| crystal | symmetry | theory | result |
|---|---|---|---|
| Rb2MgNp2Se6 | C2/m | r2SCAN+rVV10 | band centre from the valence band top (filled shells, Se 4p) -1.54 eV |
| LiMn4O8 | P212121 | r2SCAN+U | mean Bader charge (Li) 0.91 e; mean Bader charge (Mn) 1.94 e; mean Bader charge (O) -1.09 e |
| Au4InGe | #12 | r2SCAN | width of hyperbolic range 0.00 eV; mean interband ε2 from 800 to 2500 nm 57 |
| MgCrRh2 | P4/mmm | r2SCAN | nearest neighbours (Cr–Rh) 2.64 Å; nearest neighbours (Mg–Rh) 2.64 Å |
| Cs3AgCu2Cl8 | #12 | r2SCAN+rVV10 | nearest neighbours (Cu–Cl) 2.16 Å; nearest neighbours (Ag–Cl) 2.60 Å; nearest neighbours (Cs–Cl) 3.30 Å |
| Y2Mg3In3 | Pmmm | r2SCAN | mean Bader basin volume (Y) 18.8 Å³; mean Bader basin volume (Mg) 13.4 Å³; mean Bader basin volume (In) 38.4 Å³ |
| Na3Dy2YTe6 | #12 | r2SCAN+rVV10 | electron effective mass 0.45 m_e |
| FeHf2F11 | Ibam | HSE06 | calculated band gap 5.07 eV |
| Na2LiInF6 | #14 | r2SCAN | electrons per atom (filled shells, In 5s) 0.4; band centre from the valence band top (filled shells, In 5s) -3.62 eV; electrons per atom (filled shells, In 5p) 0.5; band centre from the valence band top (filled shells, In 5p) -2.02 eV; electrons per atom (filled shells, F 2p) 5.7; band centre from the valence band top (filled shells, F 2p) -0.92 eV |
| Ca2PtGa3 | P63/mmc | r2SCAN | plasma frequency 3.52 eV; rms Fermi velocity 5.12 ×10⁵ m/s; resistivity times mean free path 22.9 ×10⁻¹⁶ Ω m²; lowest plasma frequency 2.70 eV; highest plasma frequency 3.87 eV; resistivity times mean free path along best axis 20.5 ×10⁻¹⁶ Ω m² |
| Fr2VCl5 | P4/mmm | HSE06 | calculated least direct gap 3.14 eV; calculated band gap with spin-orbit coupling 3.03 eV |
| CsLiGa2H8 | #148 | r2SCAN | electrons per atom (filled shells, H 1s) 1.2; band centre from the valence band top (filled shells, H 1s) -1.41 eV |
| MgCo6Ge6 | #191 | r2SCAN | formation energy -0.08 eV/atom |
| Y3Pt5 | #65 | r2SCAN | mean Bader basin volume (Y) 13.3 Å³; mean Bader basin volume (Pt) 23.1 Å³ |
| orthorhombic dicalcium silicide | #62 | r2SCAN | mean Bader charge (Ca) 1.31 e; mean Bader charge (Si) -2.63 e |
| Mg2ZrPd9 | P4/mmm | r2SCAN | states at the Fermi level per eV per atom of its element (Zr 4d) 0.61; states at the Fermi level per eV per atom of its element (Pd 4d) 0.81 |